Calculated properties

formula & case & method & remark & result \\
\hline
Zn2SnO4 (P4122) with 6.25% Sb substitution for Zn (1.5×10²¹ cm⁻³) & neutral dopant in a periodic supercell, site coordinated by 4 O, undoped r2SCAN lattice parameters, site symmetry 2, without SOC & LAK on r2SCAN geometries & not checked against measurements & shift on doping of the lowest level into which the conduction band edge splits -1.588 eV; spectral weight of the lowest level into which the conduction band edge splits 36 %; shift on doping of the second-lowest level into which the conduction band edge splits 0.562 eV; spectral weight of the second-lowest level into which the conduction band edge splits 61 % \\
GaAlAs2:Mg (P-4m2, 12.5% of Ga sites, [Mg] = 1.4×10²¹ cm⁻³) & non-SOC calculation, ordered alloy host at its undoped r2SCAN lattice constants, periodic neutral impurity array & r2SCAN meta-GGA & not checked against measurements & shift on doping of the lowest level into which the conduction band edge splits 0.058 eV; spectral weight of the lowest level into which the conduction band edge splits 49 %; shift on doping of the second-lowest level into which the conduction band edge splits 0.446 eV; spectral weight of the second-lowest level into which the conduction band edge splits 37 % \\
Si (Fd-3m) with Ti on 0.781% of the Si sites (3.9×10²⁰ cm⁻³) & periodic array of neutral dopants, at the undoped r2SCAN lattice, no spin-orbit coupling & LAK on r2SCAN geometries & not checked against measurements & shift on doping of the lowest level into which the conduction band edge splits -0.114 eV; spectral weight of the lowest level into which the conduction band edge splits 52 %; shift on doping of the second-lowest level into which the conduction band edge splits 0.109 eV; spectral weight of the second-lowest level into which the conduction band edge splits 30 %; shift on doping of the third-lowest level into which the conduction band edge splits 0.211 eV; spectral weight of the third-lowest level into which the conduction band edge splits 13 % \\
O-doped AlSb (F-43m, 2.7×10²⁰ cm⁻³, 1.56% of Sb sites substituted) & neutral dopants repeated periodically, r2SCAN-rVV10 lattice constants of the undoped host, site symmetry 3m, SOC neglected & TASK on r2SCAN geometries & not checked against measurements & shift on doping of the lowest level into which the conduction band edge splits (majority spin) -0.014 eV; spectral weight of the lowest level into which the conduction band edge splits (majority spin) 84 %; shift on doping of the second-lowest level into which the conduction band edge splits (majority spin) 0.237 eV; spectral weight of the second-lowest level into which the conduction band edge splits (majority spin) 7 % \\
ZnO:Tl (P6₃mc) with [Tl] = 5.9×10²⁰ cm⁻³ (1.39% of Zn sites) & periodically repeated neutral dopants, lattice constants fixed at the undoped r2SCAN values, no SOC & LAK on r2SCAN geometries & not checked against measurements; its carriers are neither clearly free nor bound; the conduction band edge is ill-defined & shift on doping of the lowest level into which the conduction band edge splits (majority spin) -0.430 eV; spectral weight of the lowest level into which the conduction band edge splits (majority spin) 65 %; shift on doping of the second-lowest level into which the conduction band edge splits (majority spin) 0.586 eV; spectral weight of the second-lowest level into which the conduction band edge splits (majority spin) 34 % \\
AlP (F-43m) with C on 6.25% of the Al sites (1.5×10²¹ cm⁻³) & periodic array of neutral dopants, at the undoped r2SCAN lattice, no spin-orbit coupling & TASK on r2SCAN geometries & not checked against measurements & shift on doping of the lowest level into which the conduction band edge splits (majority spin) -0.052 eV; spectral weight of the lowest level into which the conduction band edge splits (majority spin) 91 %; shift on doping of the second-lowest level into which the conduction band edge splits (majority spin) 1.556 eV; spectral weight of the second-lowest level into which the conduction band edge splits (majority spin) 7 % \\
titanium-doped GeO2 in the rutile (P42/mnm) structure (Ti on 2.08% of Ge sites, 7.5×10²⁰ Ti atoms per cm³) & periodically repeated neutral dopants, lattice constants fixed at the undoped r2SCAN values, no SOC & LAK on r2SCAN geometries & not checked against measurements & shift on doping of the lowest level into which the conduction band edge splits 0.030 eV; spectral weight of the lowest level into which the conduction band edge splits 8 %; shift on doping of the second-lowest level into which the conduction band edge splits 0.099 eV; spectral weight of the second-lowest level into which the conduction band edge splits 89 % \\
cubic BN (F-43m) doped with Ge on 1.56% of the N sites (1.3×10²¹ cm⁻³) & neutral dopants in a periodic supercell, lattice constants fixed at the undoped r2SCAN values, 3m site symmetry, without SOC & TASK on r2SCAN geometries & not checked against measurements; another form is close in energy, and other methods may prefer it & shift on doping of the lowest level into which the conduction band edge splits (majority spin) -0.089 eV; spectral weight of the lowest level into which the conduction band edge splits (majority spin) 32 %; shift on doping of the second-lowest level into which the conduction band edge splits (majority spin) 0.039 eV; spectral weight of the second-lowest level into which the conduction band edge splits (majority spin) 66 % \\
GaAlAs2 in the P-4m2 structure with 3.12% substitution of As by Si (6.8×10²⁰ cm⁻³) & non-SOC calculation, ordered alloy host at its undoped r2SCAN lattice constants, periodic neutral impurity array & HSE06 on r2SCAN geometries & not checked against measurements & shift on doping of the lowest level into which the conduction band edge splits 0.035 eV; spectral weight of the lowest level into which the conduction band edge splits 83 %; shift on doping of the second-lowest level into which the conduction band edge splits 0.167 eV; spectral weight of the second-lowest level into which the conduction band edge splits 13 % \\
Si-doped AlSb (F-43m, 2.7×10²⁰ cm⁻³, 1.56% of Al sites substituted) & neutral dopants in a periodic supercell, lattice constants fixed at the undoped r2SCAN+rVV10 values, without SOC & r2SCAN meta-GGA & not checked against measurements; the conduction band edge is ill-defined & shift on doping of the lowest level into which the conduction band edge splits -0.179 eV; spectral weight of the lowest level into which the conduction band edge splits 20 %; shift on doping of the second-lowest level into which the conduction band edge splits 0.012 eV; spectral weight of the second-lowest level into which the conduction band edge splits 77 % \\
AlN (hexagonal, P63mc) with 6.25% S occupancy on the N site (3.0×10²¹ cm⁻³) & periodically repeated neutral dopants, lattice constants fixed at the undoped r2SCAN values, no SOC & HSE06 on r2SCAN geometries & not checked against measurements & shift on doping of the lowest level into which the conduction band edge splits (minority spin) -0.431 eV; spectral weight of the lowest level into which the conduction band edge splits (minority spin) 54 %; shift on doping of the second-lowest level into which the conduction band edge splits (minority spin) 0.596 eV; spectral weight of the second-lowest level into which the conduction band edge splits (minority spin) 35 % \\
SnO2 (P42/mnm) with Te on 4.17% of the Sn sites (1.1×10²¹ cm⁻³) & periodic array of neutral dopants, at the undoped r2SCAN lattice, no spin-orbit coupling & r2SCAN meta-GGA & not checked against measurements; the conduction band edge is ill-defined & shift on doping of the lowest level into which the conduction band edge splits -0.855 eV; spectral weight of the lowest level into which the conduction band edge splits 56 %; shift on doping of the second-lowest level into which the conduction band edge splits 0.770 eV; spectral weight of the second-lowest level into which the conduction band edge splits 43 % \\